Simulation summary

Q: What does LAK + Boltzmann transport give for hcp Ru(10-10) under a thin melt-quenched SiOCH layer (layer of 63 atoms per nm², mean of 2 samples, cut with its top layer 0.78 Å above the next, 92 Å² surface cell) (remark: the same calculation in r2SCAN missed its lab check; a learned potential made the layer)?
A: The 1 - p (0 for a specular surface) is 0.813, the direction-averaged (ρ − ρ_bulk)·d per surface of a thick film is 5.50 μΩ cm nm, the excess resistivity × film thickness per surface, thick-film limit, for current flow along [1-210] is 7.45 μΩ cm nm and the excess resistivity × film thickness per surface, thick-film limit, for current flow along [0001] is 3.55 μΩ cm nm.

Task: estimate the PBE0-D3(BJ) on r2SCAN+rVV10 geometries result for the reaction B-O + H2O → B-OH + H-O of one molecule with one B-O bond in B- and P-doped silica glass with B:P:Si = 3:2:14 (simulated as Si₂₈B₆P₄O₇₅) (at the bond with the most stable TS found) (remark: barely checked against measurements; the glass is a bond-switching model; probably about 0.2 eV too low, to judge by coupled cluster on molecules).
Answer: transition-state energy above the molecule's lowest state beside the bond 0.86 eV

Task: estimate the ωB97M-V//ωB97X-D3(BJ) result for the reactant complex of the gas-phase abstraction HfF4 + CH3 → HfF3 + CH3F (doublet) (remark: not checked against measurements; strong spin-orbit coupling is left out).
Answer: relative enthalpy ΔH at 298 K (isolated reactants taken as zero) -20.6 kJ/mol

Task: estimate the PBEsol + harmonic transition-state theory on rescaled r2SCAN geometries and vibrations result for Cl migration by the interstitial mechanism in Mo (Im-3m) (under 1 bar each of HCl and H2, as if the solution stayed dilute and no compound formed) (remark: not checked against measurements).
Answer: log₁₀[Φ/(atoms m⁻¹ s⁻¹)] at 100 °C -75.7, log₁₀[Φ/(atoms m⁻¹ s⁻¹)] at 400 °C -34.4 and log₁₀[Φ/(atoms m⁻¹ s⁻¹)] at 800 °C -15.2

Q: What does HSE06 ΔSCF give for a Si atom (bonded to 4 O at 1.62 to 1.63 Å; 5.8 Å into the amorphous SiO2 from the interface) in a stack of a-SiO₂ on (001)-oriented β-Ga₂O₃ (remark: atoms' shifts narrowly missed their lab check; one small model of the interface; the frozen core made Si's shifts 12% too large in test molecules)?
A: The core-level shift (CLS) of Si 2p from its mean binding energy at interior sites of the amorphous SiO₂ is 0.02 eV.

Task: estimate the r2SCAN+rVV10 result for the etch step (*N)3SiF + HF(g) + HF(g) → (*N)2SiF2 + *NH + HF(g) (HF breaking the Si-N back bond, with a second HF as the proton's relay) on amorphous Si₃N₄ surface with 4.3 F/nm² and 4.3 NH/nm² (Si site with initial bond lengths Si-F 1.58 Å and Si-N 1.73, 1.77, 1.80 Å, breaking the 1.80 Å bond, 1.16 nm² cell) (remark: one patch of a glass that a learned potential made; one site of one small amorphous model; the surface is metastable, as it has a lower form).
Answer: Hirshfeld (stockholder) charge of the reacting silicon atom in the activated complex 0.56 e

Q: What does transition-state theory on r2SCAN+rVV10 give for the reaction Si3H8(g) → SiH(SiH3)2* + H* (dissociative adsorption) at the two atoms of one dimer (bare Si and bare Si) on otherwise H-terminated Si(001)-(2×1) (2.36 nm² surface cell) (remark: this method missed its lab check on barriers)?
A: The log10 k_ads→TS (k in s⁻¹) at 800 °C is 12.0 and the log10 k_ads→TS (k in s⁻¹) at 1000 °C is 12.2.

Task: estimate the RPBE//rev-vdW-DF2 result for AlHI* dissociation to AlH* + I* on the IrAl(110) surface exposing both Al and Ir (remark: this method puts whole depositions too far uphill; a bond is so stretched that an adsorbate may be little more than its pieces).
Answer: ΔE_rxn (species adsorbed separately) 0.48 eV

Task: estimate the HSE06-D3//r2SCAN+rVV10 result for Hf(OiPr)4 adsorbed on α-cristobalite SiO2(101) with 2.4 OSiMe3 and 2.4 OH per nm² (0.61 intact molecules per nm²) (remark: not checked against measurements; one of several forms of this termination; counts from the monomer, though the vapour can be largely dimers).
Answer: adsorption energy (negative if bound) -0.92 eV

Task: estimate the harmonic transition-state theory on r2SCAN+rVV10//rev-vdW-DF2 result for the reaction Rh(EtCp)(cod)* → Rh(cyclo[C(CHCH3)CHCHCHCH])(cod)* + H* on Rh(111) precovered with 1.3 (EtCp) per nm² (1.57 nm² cell, cod: 1,5-cyclooctadiene) (remark: the same calculation in rev-vdW-DF2 missed its lab check on clean surfaces' barriers; the slab's lower magnetic state isn't used; may be too fast, as any rise to the separated fragments isn't counted).
Answer: log10 of the forward rate constant in s⁻¹ at 200 °C 11.3, log10 of the forward rate constant in s⁻¹ at 300 °C 11.6 and log10 of the forward rate constant in s⁻¹ at 400 °C 11.9

Task: estimate the PBE0-D3(BJ) result for gaseous IrI (remark: spin-orbit coupling is treated only roughly).
Answer: μ 2.31 D, HOMO level -6.67 eV, calculated H-L gap 3.28 eV, ZPE correction to the electronic energy 1.3 kJ/mol, standard-state entropy at 298 K 275 J/(mol K) and harmonic frequency of the mode with the highest IR intensity 223 cm⁻¹

Q: What does LAK on r2SCAN geometries give for Ce-substituted InGaZnO₄ (R3m, 11.1% of the Ga sublattice, 1.4×10²¹ cm⁻³) (crystal with separate Ga and Zn layers, neutral dopants in a periodic supercell, undoped r2SCAN lattice parameters, without SOC) (remark: not checked against measurements; dopant states pin the Fermi level, so the carrier count is an estimate)?
A: The dopant-induced VB edge shift (host-core reference) is 0.005 eV, the Bloch spectral weight of the VB edge is 94 %, the Ce character of the VBM is 0.2 %, the spin splitting at the top of the valence band (E_minority − E_majority) is 0.003 eV, the conduction-band shift ΔE_c relative to the undoped crystal, aligned at the host cores is 0.118 eV and the unfolded weight at the conduction band edge E_c is 76 %.

Q: What does rev-vdW-DF2 on r2SCAN+rVV10 geometries give for the reaction Hf-N + NH3 → Hf-NH2 + H-N of one molecule with one Hf-N bond in Hf₂Si₂O₅N₂ with an amorphous structure (scission of a representative 2.38 Å bond, with 4 O and 2 N around the attacked hafnium and 2 Si and 2 Hf around the leaving nitrogen, whose other bonds lie 94°, 96° and 141° from it) (remark: barely checked against measurements; a learned potential made the glass; other bonds change too; probably about 0.2 eV too low, to judge by coupled cluster on molecules; the search is unsure in glasses with a metal; the highest of 2 saddles)?
A: The E(TS) − E(free molecule) − E(empty glass) is 2.19 eV and the transition-state energy above the molecule's lowest state beside the bond is 2.03 eV.

Task: estimate the a mean-field microkinetic model on RPBE//rev-vdW-DF2 (worse than guessing on published processes) result for thermal ALD of Al3Ta on Al-terminated Al3Ta(110) from Ta((CH3)3CN)(N(CH3)2)3, then Al(CH3CH(CH2)CH3)3 (doses: 10 Pa for 2 s then 100 Pa for 10 s, with 5 s purges) (remark: this model missed its lab check; growth from the precursor alone may be false; the model has no sink for the precursor's carbon, so any that stays limits growth; saturation is unsure, as dense layers rebuild the surface; no growth of Al3Ta; that may be false, as this functional puts deposition too far uphill).
Answer: net Al growth per cycle at 400 °C 0.00 atoms/nm² and net Ta growth per cycle at 400 °C 0.00 atoms/nm²

Q: What does transition-state theory on optB88-vdW//r2SCAN+rVV10 give for the reaction HBpin → C6H12BO2* + H* (by C-H scission; HBpin = pinacolborane) on bare Ru(0001) surface (1.01 nm² surface unit cell, gas-phase pressure of 10 Pa) (remark: r2SCAN+rVV10 missed its lab check on sticking probabilities; other bonds change too; with estimated vibrations)?
A: The log10 of the site-normalised net rate (s⁻¹) at 150 °C, parallel reactions not considered is 4.4, the log10 of the site-normalised net rate (s⁻¹) at 250 °C, parallel reactions not considered is 4.3, the log10 of the site-normalised net rate (s⁻¹) at 350 °C, parallel reactions not considered is 4.3 and the log10 of the site-normalised net rate (s⁻¹) at 450 °C, parallel reactions not considered is 4.2.

Task: estimate the GGA-PBEsol result for wurtzite-type GaN substituted with beryllium on 18.8% of the cation sites and compensating nitrogen vacancies on 6.25% of the nitrogen sites (σ = 0, single SQS configuration, Ga₃₉Be₉N₄₅) (remark: not checked against measurements).
Answer: kt2 (electromechanical coupling) 1.6 %